Task: estimate the WC result for CdHgSTe (space group Pmm2).
Answer: formation energy from the elements -0.34 eV per atom